DFT results

- BaH₂ in #62, (010) facet, 8.2 Å thick layer: optB88-vdW electron affinity 1.32 eV
- Cd₆S₃Se₂Te in #8, neutral S vacancy (site 1 of 3), 36-atom supercell, elemental reference states: PET-OMat-S+D3(BJ) (machine-learned potential) formation energy 2.72 eV
- Al₂S₃ in #167, (10-10) facet, 7.0 Å thick layer: PW91 electron affinity 4.06 eV
- hexagonal GeSb₂Te₄ in #166, (10-11) facet, 11.2 Å thick layer: DFT (PBE) work function 4.79 eV
- TiAl in C2/m, (010) surface, 10.2 Å film: DFT (PBE) (remark: doubtful: it includes the strain energy of another functional's geometry) surface energy 1.95 J/m2
- HfMoCN in P3m1, (11-20) surface, 7.5 Å film: DFT (r2SCAN) computed band gap 0.00 eV
- AlGaCl₆, Pb at the Ga position in a sheet, 1 out of 4: DFT (PBE) net spin moment of the cell 1 μB, largest spin moment on one atom 0.206 μB
- CoFe in #187, (11-20) facet, 8.6 Å thick layer: DFT (PBE) (remark: doubtful) density of states within about 0.2 eV of the Fermi level 2.447 states/eV per atom
- sulvanite Cu₃NbS₄, Cl at the S position, dopant: Cl, 25%: TPSS computed widest gap near the Fermi level 0.783 eV, computed gap between filled and empty levels 0.000 eV
- HfSnS₄ in #119: HSE06@PBE computed band gap 1.68 eV
- Cu2IBr in P-4m2: DFT (PBEsol) (remark: doubtful: differences from other cells or methods may come from unequal k-meshes, smearings or other settings) mean electronic relative permittivity 7.449, long-wavelength refractive index (mean over directions) 2.729
- B2 CsCl, (110) facet, 5.8 Å thick layer: TPSS electron affinity 0.85 eV